ZrO$_2$ in the polar orthorhombic Pca2₁ phase with Y on 12.5% of the cation sublattice, layered by filling adjacent cation planes ⊥ b in turn, and charge-compensating vacancies on 3.12% of O sites, zero stress, Zr$_{28}$Y$_4$O$_{62}$ supercell, single domain, axis 1 ∥ long axis, axis 3 ∥ P (fluorite reference) / r²SCAN+rVV10 (remark: not checked against measurements; the polar phase is strongly distorted) / piezoelectric tensor element e31 -0.27 C/m² / piezoelectric tensor element e32 -1.09 C/m² / piezoelectric tensor element e15 0.07 C/m² / piezoelectric tensor element e24 0.85 C/m²
polar Pca2₁ HfO$_2$ containing Y on 6.25% of cation sites together with compensating O-site vacancies on 1.56% of O sites, (111)-oriented film, ε = +3% (biaxial), one Hf$_{30}$Y$_2$O$_{63}$ special quasirandom structure, monodomain, x1 along the long cell axis, x3 along P referenced to fluorite / r²SCAN (remark: not checked against measurements) / piezoelectric tensor element e31 -5.83 C/m² / piezoelectric tensor element e32 -3.40 C/m² / piezoelectric tensor element e15 -0.75 C/m² / piezoelectric tensor element e24 0.58 C/m²
polar Pca2₁ Hf$_{0.5}$Zr$_{0.5}$O$_2$ containing Sc on 12.5% of cation sites together with compensating O-site vacancies on 3.12% of O sites, (001)-oriented film, ε = -2% (biaxial), one Hf$_{14}$Zr$_{14}$Sc$_4$O$_{62}$ special quasirandom structure, monodomain, x1 along the long cell axis, x3 along P referenced to fluorite / r²SCAN+rVV10 (remark: not checked against measurements; the polar phase is strongly distorted) / piezoelectric tensor element e31 1.77 C/m² / piezoelectric tensor element e32 -1.50 C/m² / piezoelectric tensor element e15 0.50 C/m² / piezoelectric tensor element e24 1.12 C/m²
polar orthorhombic (Pca21) ZrO2 with Ba on 6.25% of the cation sites and compensating vacancies on 3.12% of the O sites, (001) film at -2% biaxial strain, one quasi-random Zr30Ba2O62 cell, single domain, axis 1 the long one and 3 along the polarization as counted from fluorite / LDA (remark: not checked against measurements) / piezoelectric tensor element e31 -0.64 C/m² / piezoelectric tensor element e32 -2.26 C/m² / piezoelectric tensor element e15 -0.02 C/m² / piezoelectric tensor element e24 0.64 C/m²
polar orthorhombic (Pca21) ZrO2 with Be on 3.12% of the cation sites and compensating vacancies on 1.56% of the O sites, (001) film at -2% biaxial strain, one quasi-random Zr31BeO63 cell, single domain, axis 1 the long one and 3 along the polarization as counted from fluorite / r²SCAN+rVV10 (remark: not checked against measurements) / piezoelectric tensor element e31 -0.39 C/m² / piezoelectric tensor element e32 -2.75 C/m² / piezoelectric tensor element e15 0.27 C/m² / piezoelectric tensor element e24 0.98 C/m²
polar Pca2₁ HfO$_2$ containing Sr on 3.12% of cation sites together with compensating O-site vacancies on 1.56% of O sites, (111)-oriented film, ε = +3% (biaxial), one Hf$_{31}$SrO$_{63}$ special quasirandom structure, monodomain, x1 along the long cell axis, x3 along P referenced to fluorite / GGA-PBEsol (remark: not checked against measurements) / piezoelectric tensor element e31 -3.31 C/m² / piezoelectric tensor element e32 -2.12 C/m² / piezoelectric tensor element e15 -0.66 C/m² / piezoelectric tensor element e24 0.54 C/m²
ZrO$_2$ in the polar orthorhombic Pca2_1 structure with Y replacing 12.5% and Ge replacing 6.25% of the cations, charge-balanced by vacancies on 3.12% of the O sites, unstressed, one Zr$_{26}$Y$_4$Ge$_2$O$_{62}$ special quasi-random structure, single-domain, long axis labelled 1, positive 3 along the polarization relative to the fluorite parent phase / r²SCAN+rVV10 (remark: not checked against measurements; the polar phase is strongly distorted) / piezoelectric tensor element e31 1.39 C/m² / piezoelectric tensor element e32 -0.78 C/m² / piezoelectric tensor element e15 0.16 C/m² / piezoelectric tensor element e24 0.93 C/m²
Li/Ti co-substituted wurtzite GaN with cation-site fractions of 12.5% Li and 25% Ti, unstressed single-domain crystal, disorder represented by a single Ga$_{30}$Ti$_{12}$Li$_6$N$_{48}$ quasirandom cell / r²SCAN (remark: not checked against measurements) / piezoelectric tensor element e31 -0.37 C/m² / piezoelectric tensor element e15 -0.12 C/m² / thin-film piezoelectric stress constant e31,f (clamped) -0.87 C/m²
polar Pca2₁ Hf$_{0.5}$Zr$_{0.5}$O$_2$ containing Lu on 12.5% of cation sites together with compensating O-site vacancies on 3.12% of O sites, unstressed, one Hf$_{14}$Zr$_{14}$Lu$_4$O$_{62}$ special quasi-random structure, single-domain, long axis labelled 1, positive 3 along the polarization relative to the fluorite parent phase / HSE (remark: not checked against measurements) / piezoelectric tensor element e31 -0.09 C/m² / piezoelectric tensor element e32 -0.95 C/m² / piezoelectric tensor element e15 0.17 C/m² / piezoelectric tensor element e24 0.66 C/m²
polar orthorhombic (Pca21) HfO2 with Ba on 3.12% of the cation sites and compensating vacancies on 1.56% of the O sites, (001) film at -3% biaxial strain, one quasi-random Hf31BaO63 cell, single domain, axis 1 the long one and 3 along the polarization as counted from fluorite / r²SCAN+rVV10 (remark: not checked against measurements) / piezoelectric tensor element e31 -0.72 C/m² / piezoelectric tensor element e32 -1.75 C/m² / piezoelectric tensor element e15 0.00 C/m² / piezoelectric tensor element e24 0.74 C/m²
polar Pca2₁ Hf$_{0.5}$Zr$_{0.5}$O$_2$ containing Sb on 12.5% of cation sites together with compensating O-site vacancies on 3.12% of O sites, unstressed, one Hf$_{14}$Zr$_{14}$Sb$_4$O$_{62}$ special quasi-random structure, single-domain, long axis labelled 1, positive 3 along the polarization relative to the fluorite parent phase / r²SCAN+rVV10 (remark: not checked against measurements) / piezoelectric tensor element e31 -2.06 C/m² / piezoelectric tensor element e32 -1.77 C/m² / piezoelectric tensor element e15 -0.74 C/m² / piezoelectric tensor element e24 0.73 C/m²
Mg/Ti co-substituted wurtzite AlN with cation-site fractions of 16.7% Mg and 16.7% Ti, (0001) thin film under +3% biaxial strain, one quasirandom Al$_{32}$Mg$_8$Ti$_8$N$_{48}$ supercell, monodomain state / GGA-PBEsol (remark: not checked against measurements) / piezoelectric tensor element e31 -0.53 C/m² / piezoelectric tensor element e15 -0.08 C/m² / thin-film piezoelectric stress constant e31,f (clamped) -3.70 C/m²
polar Pca2₁ Hf$_{0.5}$Zr$_{0.5}$O$_2$ containing Ca on 3.12% of cation sites together with compensating O-site vacancies on 1.56% of O sites, (001)-oriented film, ε = -2% (biaxial), one Zr$_{16}$Hf$_{15}$CaO$_{63}$ special quasirandom structure, monodomain, x1 along the long cell axis, x3 along P referenced to fluorite / LDA (remark: not checked against measurements) / piezoelectric tensor element e31 -0.15 C/m² / piezoelectric tensor element e32 -1.73 C/m² / piezoelectric tensor element e15 0.09 C/m² / piezoelectric tensor element e24 0.87 C/m²
wurtzite GaN containing 33.3 at.% lanthanum relative to total cations, (0001) thin film under -3% biaxial strain, one quasirandom Ga$_{32}$La$_{16}$N$_{48}$ supercell, monodomain state / r²SCAN (remark: not checked against measurements) / piezoelectric tensor element e31 -0.98 C/m² / piezoelectric tensor element e15 -0.76 C/m² / thin-film piezoelectric stress constant e31,f (clamped) -0.80 C/m²
polar orthorhombic ZrO$_2$ (space group 29) with a cation-site Ce fraction of 25%, unstressed, one Zr$_{24}$Ce$_8$O$_{64}$ special quasi-random structure, single-domain, long axis labelled 1, positive 3 along the polarization relative to the fluorite parent phase / r²SCAN+rVV10 (remark: not checked against measurements; the polar phase is strongly distorted) / piezoelectric tensor element e31 0.32 C/m² / piezoelectric tensor element e32 -0.92 C/m² / piezoelectric tensor element e15 0.04 C/m² / piezoelectric tensor element e24 0.86 C/m²
Mg/Ti co-substituted wurtzite Al$_{0.67}$Sc$_{0.33}$N with cation-site fractions of 8.33% Mg and 8.33% Ti, unstressed single-domain crystal, disorder represented by a single Al$_{24}$Sc$_{16}$Ti$_4$Mg$_4$N$_{48}$ quasirandom cell / r²SCAN (remark: not checked against measurements) / piezoelectric tensor element e31 -0.69 C/m² / piezoelectric tensor element e15 -0.17 C/m² / thin-film piezoelectric stress constant e31,f (clamped) -3.33 C/m²
Ti-doped wurtzite Al$_{0.75}$Sc$_{0.25}$N with Ti on 12.5% of cation sites and charge-compensating vacancies on 4.17% of cation sites, unstressed single-domain crystal, disorder represented by a single Al$_{28}$Sc$_{12}$Ti$_6$N$_{48}$ quasirandom cell / GGA-PBEsol (remark: not checked against measurements) / piezoelectric tensor element e31 -0.78 C/m² / piezoelectric tensor element e15 -0.14 C/m² / thin-film piezoelectric stress constant e31,f (clamped) -5.39 C/m²
polar Pca2₁ Hf$_{0.5}$Zr$_{0.5}$O$_2$ containing Ba on 3.12% of cation sites together with compensating O-site vacancies on 1.56% of O sites, (001)-oriented film, ε = -2% (biaxial), one Zr$_{16}$Hf$_{15}$BaO$_{63}$ special quasirandom structure, monodomain, x1 along the long cell axis, x3 along P referenced to fluorite / r²SCAN+rVV10 (remark: not checked against measurements) / piezoelectric tensor element e31 -0.86 C/m² / piezoelectric tensor element e32 -1.85 C/m² / piezoelectric tensor element e15 -0.06 C/m² / piezoelectric tensor element e24 0.73 C/m²
polar orthorhombic (Pca21) ZrO2 with Gd on 12.5% of the cation sites and compensating vacancies on 3.12% of the O sites, (111) film at +2% biaxial strain, one quasi-random Zr28Gd4O62 cell, single domain, axis 1 the long one and 3 along the polarization as counted from fluorite / GGA-PBEsol (remark: not checked against measurements; the polar phase is strongly distorted; a more distorted form of the stress-free polar phase is lower) / piezoelectric tensor element e31 -0.84 C/m² / piezoelectric tensor element e32 -1.47 C/m² / piezoelectric tensor element e15 -0.02 C/m² / piezoelectric tensor element e24 0.96 C/m²
polar Pca2₁ HfO$_2$ containing Mg on 9.38% of cation sites together with compensating O-site vacancies on 4.69% of O sites, unstressed, one Hf$_{29}$Mg$_3$O$_{61}$ special quasi-random structure, single-domain, long axis labelled 1, positive 3 along the polarization relative to the fluorite parent phase / r²SCAN (remark: not checked against measurements) / piezoelectric tensor element e31 -0.43 C/m² / piezoelectric tensor element e32 -0.89 C/m² / piezoelectric tensor element e15 0.09 C/m² / piezoelectric tensor element e24 0.82 C/m²
polar Pca2₁ ZrO$_2$ containing Gd on 6.25% of cation sites together with compensating O-site vacancies on 1.56% of O sites, (111)-oriented film, ε = -1% (biaxial), one Zr$_{30}$Gd$_2$O$_{63}$ special quasirandom structure, monodomain, x1 along the long cell axis, x3 along P referenced to fluorite / r²SCAN (remark: not checked against measurements) / piezoelectric tensor element e31 -0.57 C/m² / piezoelectric tensor element e32 -1.61 C/m² / piezoelectric tensor element e15 -0.03 C/m² / piezoelectric tensor element e24 0.93 C/m²
wurtzite AlN containing 33.3 at.% antimony relative to total cations, unstressed single-domain crystal, disorder represented by a single Al$_{32}$Sb$_{16}$N$_{48}$ quasirandom cell / LDA (remark: not checked against measurements; the gap is narrow, which makes responses unsure) / piezoelectric tensor element e31 0.22 C/m² / piezoelectric tensor element e15 0.06 C/m² / thin-film piezoelectric stress constant e31,f (clamped) -0.20 C/m²
polar Pca2₁ Hf$_{0.5}$Zr$_{0.5}$O$_2$ containing Mg on 3.12% of cation sites together with compensating O-site vacancies on 1.56% of O sites, (001)-oriented film, ε = -3% (biaxial), one Zr$_{16}$Hf$_{15}$MgO$_{63}$ special quasirandom structure, monodomain, x1 along the long cell axis, x3 along P referenced to fluorite / GGA-PBEsol (remark: not checked against measurements) / piezoelectric tensor element e31 -0.19 C/m² / piezoelectric tensor element e32 -1.76 C/m² / piezoelectric tensor element e15 0.09 C/m² / piezoelectric tensor element e24 0.95 C/m²
polar orthorhombic (Pca21) Hf0.5Zr0.5O2 with Al on 12.5% of the cation sites and Nb on 12.5% of the cation sites, stress-free, one quasi-random Hf12Zr12Al4Nb4O64 cell, single domain, axis 1 the long one and 3 along the polarization as counted from fluorite / GGA-PBEsol (remark: not checked against measurements) / piezoelectric tensor element e31 -3.28 C/m² / piezoelectric tensor element e32 -2.09 C/m² / piezoelectric tensor element e15 -0.57 C/m² / piezoelectric tensor element e24 0.59 C/m²
polar Pca2₁ ZrO$_2$ containing Y on 6.25% of cation sites together with compensating O-site vacancies on 1.56% of O sites, (001)-oriented film, ε = -2% (biaxial), one Zr$_{30}$Y$_2$O$_{63}$ special quasirandom structure, monodomain, x1 along the long cell axis, x3 along P referenced to fluorite / LDA (remark: not checked against measurements) / piezoelectric tensor element e31 0.05 C/m² / piezoelectric tensor element e32 -1.94 C/m² / piezoelectric tensor element e15 0.11 C/m² / piezoelectric tensor element e24 0.93 C/m²
polar orthorhombic (Pca21) ZrO2 with La on 6.25% of the cation sites and compensating vacancies on 1.56% of the O sites, (001) film at -3% biaxial strain, one quasi-random Zr30La2O63 cell, single domain, axis 1 the long one and 3 along the polarization as counted from fluorite / r²SCAN+rVV10 (remark: not checked against measurements) / piezoelectric tensor element e31 -0.44 C/m² / piezoelectric tensor element e32 -1.87 C/m² / piezoelectric tensor element e15 0.02 C/m² / piezoelectric tensor element e24 0.80 C/m²
polar Pca2₁ ZrO$_2$ containing Ca on 3.12% of cation sites together with compensating O-site vacancies on 1.56% of O sites, (001)-oriented film, ε = -3% (biaxial), one Zr$_{31}$CaO$_{63}$ special quasirandom structure, monodomain, x1 along the long cell axis, x3 along P referenced to fluorite / LDA (remark: not checked against measurements) / piezoelectric tensor element e31 0.31 C/m² / piezoelectric tensor element e32 -2.35 C/m² / piezoelectric tensor element e15 0.16 C/m² / piezoelectric tensor element e24 0.98 C/m²
polar Pca2₁ Hf$_{0.5}$Zr$_{0.5}$O$_2$ containing Er on 18.8% of cation sites together with compensating O-site vacancies on 4.69% of O sites, unstressed, one Hf$_{13}$Zr$_{13}$Er$_6$O$_{61}$ special quasi-random structure, single-domain, long axis labelled 1, positive 3 along the polarization relative to the fluorite parent phase / GGA-PBEsol (remark: not checked against measurements; a more distorted form of the stress-free polar phase is lower) / piezoelectric tensor element e31 0.19 C/m² / piezoelectric tensor element e32 -0.68 C/m² / piezoelectric tensor element e15 0.11 C/m² / piezoelectric tensor element e24 0.76 C/m²
polar Pca2₁ ZrO$_2$ containing Al on 6.25% of cation sites together with compensating O-site vacancies on 1.56% of O sites, (111)-oriented film, ε = +2% (biaxial), one Zr$_{30}$Al$_2$O$_{63}$ special quasirandom structure, monodomain, x1 along the long cell axis, x3 along P referenced to fluorite / r²SCAN+rVV10 (remark: not checked against measurements; the polar phase is strongly distorted) / piezoelectric tensor element e31 -2.24 C/m² / piezoelectric tensor element e32 -2.24 C/m² / piezoelectric tensor element e15 -0.38 C/m² / piezoelectric tensor element e24 0.99 C/m²
wurtzite GaN with Sr on 16.7% of the cation sites and Ge on 16.7% of the cation sites, stress-free, one quasi-random Ga32Sr8Ge8N48 cell, single domain / LDA (remark: not checked against measurements; linear only in small strains) / piezoelectric tensor element e31 -0.45 C/m² / piezoelectric tensor element e15 -0.33 C/m² / thin-film piezoelectric stress constant e31,f (clamped) -0.58 C/m²
polar Pca2₁ ZrO$_2$ containing Sc on 12.5% of cation sites together with compensating O-site vacancies on 3.12% of O sites, unstressed, one Zr$_{28}$Sc$_4$O$_{62}$ special quasi-random structure, single-domain, long axis labelled 1, positive 3 along the polarization relative to the fluorite parent phase / r²SCAN (remark: not checked against measurements; the polar phase is strongly distorted) / piezoelectric tensor element e31 0.11 C/m² / piezoelectric tensor element e32 -1.56 C/m² / piezoelectric tensor element e15 -0.01 C/m² / piezoelectric tensor element e24 0.78 C/m²
ZrO$_2$ in the polar orthorhombic Pca2_1 structure with Y replacing 6.25% and Si replacing 3.12% of the cations, charge-balanced by vacancies on 1.56% of the O sites, unstressed, one Zr$_{29}$Y$_2$SiO$_{63}$ special quasi-random structure, single-domain, long axis labelled 1, positive 3 along the polarization relative to the fluorite parent phase / r²SCAN (remark: not checked against measurements) / piezoelectric tensor element e31 -0.79 C/m² / piezoelectric tensor element e32 -1.13 C/m² / piezoelectric tensor element e15 0.02 C/m² / piezoelectric tensor element e24 0.81 C/m²